HISS predicts that an O vacancy with added H near the interface of amorphous Al2O3 on ZnO(11-20) (at a depth of 0.5 Å in the ZnO from interface 1) (remark: one site in one model; the passivant doesn't stay bonded at the defect; its depth differs with its charge; the same calculation in HSE06 missed its lab check) has a (+3/+1) charge transition level above the VBM of ZnO of 2.42 eV.